DFT results

FeNi (space group I41/amd)
functional: r2SCAN
density: 8.46 g/cm³
energy above competing phases: 47 meV/atom
cohesive energy: 4.71 eV/atom
states at Fermi level: 0.82 per eV per atom
expt.: FeNi (tetrataenite, P4/mmm): density = 8.28 g/cm³

schiavinatoite (NbBO4), temperature: 300
functional: r2SCAN
lattice thermal conductivity in its best direction at 300 K by the Boltzmann equation in r2SCAN: 46.19 W/(m K)
mean lattice thermal conductivity with one isotope of each element at 300 K by the Boltzmann equation in r2SCAN: 38.61 W/(m K)
share of the heat-carrying phonons' scattering that is by four-phonon collisions at 300 K by the Boltzmann equation in r2SCAN: 2.3 %
free path beyond which half of the heat is carried at 300 K by the Boltzmann equation in r2SCAN: 108.8 nm
lattice thermal conductivity along a at 300 K by the Boltzmann equation in r2SCAN: 34.56 W/(m K)
lattice thermal conductivity along b at 300 K by the Boltzmann equation in r2SCAN: 34.56 W/(m K)